- S8SnTiZr2 (#164): r2SCAN+rVV10 computed bandgap 0.72 eV
- Ba4Pt (Pm-3m): DFT-PBEsol lowest optical phonon frequency at Γ (imaginary shown as negative) 41.78 cm^-1
- Fe2MgMnN (#123), -1% (001) biaxial strain: DFT (LDA) (remark: doubtful) MAE (positive for easy axis) -0.073 meV per atom, magnetocrystalline anisotropy energy density (positive for an easy axis) -1.170 MJ/m³, orbital magnetic moment of the most magnetic element 0.039 μB, strain energy per atom 3.208 meV per atom, avg. in-plane stress (+ = tension) -5.469 GPa
- Mg5ZrTa3 (C2/m), C2/m order with 43% unlike pairs: DFT (r2SCAN) ΔHf 0.14 eV atom⁻¹
- S3SeTe3Zn7 (#160): DFT (r2SCAN) ΔHf -0.41 eV atom⁻¹
- C6HfMo2Si3 (#156): DFT (LDA) (remark: doubtful: the average over energy may be far from the value at the Fermi level itself, and can even change the other way) N(E) within ~0.4 eV of EF 0.413 states/eV per atom
- C8MoSi6Ti (#160), at 20 gigapascals: DFT (r2SCAN) computed bandgap 0.00 eV
- CrVCo4Al2 (R-3m): PET-OMat-S (machine-learned potential) GH 105.5 GPa, polycrystalline Young's modulus (Hill) 267.8 GPa, C11 343.6 GPa, C12 125.5 GPa, C13 108.4 GPa, C33 367.4 GPa
- CrFe5Si2 (#139), lattice fixed to that of CrFe5Al2: DFT-PBEsol (remark: doubtful) B0 196 GPa
- Cu2HgSiS2TeSe (P1), -4.5% biaxial strain in the (001) plane: DFT-PBEsol electron effective mass m* 0.09 m₀
- CdTe8Zn7 (#156): MACE-MPA-0 (machine-learned potential) lowest optical phonon frequency at Γ (imaginary shown as negative) 18.36 cm^-1
- Sr2CuFeO3Se (P4/nmm): DFT (r2SCAN) (remark: doubtful: it includes the strain energy of another functional's geometry) ΔHf -2.06 eV atom⁻¹
- Co2Nb (#141): DFT (r2SCAN) N(E) within ~0.4 eV of EF 0.685 states/eV per atom
- F2Hg (#136): hybrid DFT (HSE06) electron effective mass m* 0.38 m₀
- Al2GaSe3 (#12): MGGAC hole effective mass (harmonic mean over directions) 1.113 m₀
- As4CdGa2Ge (#121): DFT (r2SCAN) Debye temperature ΘD from the average sound velocity 306.8 K
- CoGaRuTa (#216), +1% (111) biaxial strain: PET-OMat-S (machine-learned potential) cell volume per atom 14.4 A^3/atom
- AlFe2Si (#123): DFT-PBEsol C13 150.7 GPa, C33 364.1 GPa, C44 158.6 GPa, Poisson's ratio (Voigt–Reuss–Hill average) 0.249, longitudinal acoustic velocity (polycrystalline average) 7.967 km/s, aggregate shear-wave velocity VS 4.605 km/s
- Ba7Ga3O2 (Cmmm): hybrid DFT (HSE06) ΔHf -1.01 eV atom⁻¹
- ZrTiGe2O8 (I-4), -1.2% biaxial strain in the (001) plane: TM (remark: doubtful) hole effective mass (harmonic mean over directions) 1.599 m₀
- F6MgMnRb2 (#123): hybrid DFT (HSE06) (remark: not the ground state) computed bandgap 5.14 eV
- AgIn3P2Se2 (#115): MACE-MPA-0 (machine-learned potential) ΔHf -0.32 eV atom⁻¹
- AuGeRh2 (#225), lattice fixed to that of Rh2CuGe: PBEsol+SOC C44 48.29 GPa, Poisson's ratio (Voigt–Reuss–Hill average) 0.448, longitudinal acoustic velocity (polycrystalline average) 5.406 km/s, aggregate shear-wave velocity VS 1.653 km/s, Debye temperature ΘD from the average sound velocity 239.0 K
- In3MnSr (#221), +1% axial strain in the [001] direction: DFT (LDA) cell volume per atom 24.7 A^3/atom
- Co2Ga2IrMn2Pd (#115): DFT (r2SCAN) spectral reflectance at 589 nm 49.72 %, n at 193 nm 1.683, k at 193 nm 1.998
- Fe2MnNi4Pt (#123): PBEsol+DMFT maximum dynamically screened moment of a d shell in the paramagnetic state 3.104 μB, maximum equal-time d-shell moment 3.384 μB
- low cristobalite (O2Si): DFT (r2SCAN) mean nearest-neighbour distance 1.612 angstrom, length of lattice vector c 6.937 angstrom, d_min(Si–any atom) 1.612 angstrom [lab value: a = 4.971, c = 6.928 Å (α-cristobalite)]
- CaMg3Ge8O20 (Pm): MACE-MPA-0 (machine-learned potential) ΔHf -2.09 eV atom⁻¹
- Cu4RhTa (#216): DFT (r2SCAN) ΔHf -0.15 eV atom⁻¹
- Bi3FeMnO14Sb3 (#166): DFT-PBEsol (remark: not the ground state) cell volume per atom 12.9 A^3/atom
- lapieite (CuNiS3Sb), -1% (001) biaxial strain: hybrid DFT (HSE06) computed lowest direct band-gap energy E_dir 1.382 eV
- Cu2V (#63): DFT-PBEsol ΔHf 0.16 eV atom⁻¹